formula  method  surface energy γ [J m-2]
NiAs-type PtBi(11-20) slab  DFT (r2SCAN)  0.7